Simulation summary

With rev-vdW-DF2, we obtain for a bilayer of H-WSeTe (Te-W-Se from the bottom) on H-WSeTe (Se-W-Te from the bottom) sliding from AbA BaB to AbA CbC stacking (stacking written from the bottom layer up, anion sites capitalized) (remark: not checked against measurements; sensitive to the choice of valence shells) an interlayer binding energy (in AbA BaB stacking) of 24.51 meV/Å², a sliding barrier (out of AbA BaB stacking) of 54.09 meV per unit cell, a sliding barrier per area (out of AbA BaB stacking) of 5.360 meV/Å², a sliding barrier (out of AbA CbC stacking) of 0.52 meV per unit cell and a peak interlayer shear stress (out of AbA BaB stacking) of 941 MPa.
With r2SCAN, we obtain for La on Zr's site next to P on Si's site in ZrSiO4 (space group I41/amd) (charge -2) (remark: such values missed their lab check) an initial-state O 1s binding-energy shift from the perfect crystal (one atom 4.6 Å from the defect's centre, the higher in value of 2 sorts there) of -0.69 eV.